Calculated properties

Task: estimate the HSE result for Sr4Ca6(O2)(PO4)6 [P3].
Answer: calculated smallest valence-to-conduction band separation at the same k-point 4.69 eV and calculated band-gap energy (incl. SOC) 4.68 eV

Q: What does the study of a defect in DD-RSH-CAM (with r2SCAN's lattice and size correction) give for a missing S atom in Li₅ScS₄ [#59]?
A: The donor ionization energy of the anion vacancy relative to the conduction band edge from DD-RSH-CAM is 1.63 eV, the E_A − E_VBM of the defect (DD-RSH-CAM) is 5.04 eV and the DD-RSH-CAM depth of the defect's deepest level from the nearer band edge is 2.73 eV.

Q: What does r²SCAN give for Ge₆N₇ [#175]?
A: The bulk modulus is 53 GPa.

Task: estimate the r²SCAN result for hafnium molybdate (HfMo₂O₈) [#176].
Answer: ΔE_f -2.52 eV atom⁻¹

Task: estimate the r²SCAN result for the (001) W₃Ge surface [#129].
Answer: r2SCAN molecular adsorption energy of H₂O -0.15 eV

Q: What does r²SCAN give for the (001) Ir₆ZnGa₄Al surface [#71] (remark: on (001), nearest to Ga and Ir)?
A: The dissociative adsorption barrier of gas-phase H₂O (r2SCAN) is 0.49 eV, the dissociation barrier of adsorbed H₂O (r2SCAN) is 0.76 eV, the DFT-r2SCAN transition-state energy for bond cleavage in H₂O is 0.49 eV and the r2SCAN energy of H₂O fragments coadsorbed on neighboring sites is -0.50 eV.

Q: What does r2SCAN+rVV10 give for KTi₆Nb₃Pb₃Sn₂ [#107]?
A: The crystal density is 7.26 g/cc, the energy relative to competing phases is 279 meV/atom, the cohesion energy is 4.49 eV atom⁻¹ and the electronic density of states at the Fermi level N(E_F) is 0.72 per eV per atom.

Q: What does r2SCAN+rVV10, averaged at 300 K give for LiMg₁₀O₉(OH)F₂ [#166]?
A: The ⟨m_h*⟩ is 4.78 m0.

Q: What does r2SCAN+rVV10 give for KNa₃Ga₄Te₈ [#89]?
A: The ΔE_f is -0.73 eV atom⁻¹.

Task: estimate the r2SCAN+rVV10 result for CaTi₃Sb₄ [#69].
Answer: net magnetic moment μ 0.00 μB/atom

Task: estimate the r²SCAN result for the (10-12) La₂HfN₃ surface [#164] (remark: on (10−12), with the saddle 0.41 eV below the gas).
Answer: dissociative adsorption barrier of gas-phase NH₃ (r2SCAN) 0.00 eV

Task: estimate the HSEsol result for Cs₁₆TlAg₈Bi₇Cl₄₈ [#225].
Answer: net magnetic moment μ 0.00 μB/atom

Task: estimate the r²SCAN result for TlBi₄Sb₃I₂₂ [#2].
Answer: crystal density 5.02 g/cc, energy relative to competing phases 23 meV/atom and cohesion energy 2.01 eV atom⁻¹

Q: What does r2SCAN+rVV10 give for the (20-25) (COS)(CO₂)₇ surface [#146]?
A: The specific surface energy is 0.12 J m⁻².

Q: What does r²SCAN give for the (001) Ni₂TiIn surface [#51] (spin-unpolarized)?
A: The specific surface energy is 0.71 J m⁻².

Q: What does HSE give for TaO(AsO₄) [#36]?
A: The mean atomic volume is 15.8 A^3/atom.

Q: What does HSE give for Gd₈AgGa₇O₂₄ [#2] (remark: the magnetic order is undecided)?
A: The largest atom-resolved magnetic moment is 6.88 μ_B, the μ_0M is 0.00 T and the magnetic energy difference ΔE = E_other − E_FM (lowest-energy other order) is -1 meV per magnetic atom.

Task: estimate the r²SCAN result for the (110) Ac₃S₄ surface [#220].
Answer: specific surface energy 0.74 J m⁻²

Q: What does r2SCAN+rVV10 give for bismuth indate (BiInO₃) [#62]?
A: The bulk modulus is 154 GPa.

Task: estimate the r²SCAN result for the (110) Ac₂MgGeO₆ surface [#36].
Answer: specific surface energy 0.75 J m⁻²

Task: estimate the HSE result for SrCu₂O₄ [#88].
Answer: calculated smallest valence-to-conduction band separation at the same k-point 2.34 eV, crystal density 5.52 g/cc and energy relative to competing phases 33 meV/atom

Q: What does HSE give for Li₃SiSe₄ [#2]?
A: The calculated E_gap is 2.98 eV.

Task: estimate the HSE result for SiSeS [#14].
Answer: calculated smallest valence-to-conduction band separation at the same k-point 3.57 eV and calculated band-gap energy (incl. SOC) 3.51 eV

Q: What does r²SCAN give for La2GaIrO6 [P21/c]?
A: The mean atomic volume is 12.3 A^3/atom.